Computed values

With r2SCAN+rVV10//rev-vdW-DF2, we obtain for the reaction Rh(acac)(cod)* → Rh(CH3C(O)CHC(CH2)O)(cod)* + H* on Rh(111) precovered with 1.3 acac per nm² (1.57 nm² cell, acac: acetylacetonate, cod: 1,5-cyclooctadiene) (remark: the same calculation in rev-vdW-DF2 missed its lab check on clean surfaces' barriers; any barrier to entering the layer is left out; the slab's lower magnetic state isn't used) an Ea,app (from the gas-phase reactant) of -2.58 eV.
With optB88-vdW//rev-vdW-DF2, we obtain for *MoF6 → *MoF5 + *F over Mo(110) (remark: the same calculation in rev-vdW-DF2 missed its lab check; the saddle is mainly another motion than the bond's breaking) an Ea,app (from the gas-phase reactant) of -2.20 eV.
With rev-vdW-DF2, we obtain for the reaction Ru(dmbd)(CO)3* → Ru(CH3C(CH)C(CH2)CH3)(CO)3* + H* on Ru(0001) precovered with 7.5 O per nm² (1.59 nm² cell, dmbd: 2,3-dimethylbutadiene) (remark: this method missed its lab check on clean surfaces' barriers) an Ea,app (from the gas-phase reactant) of -1.44 eV.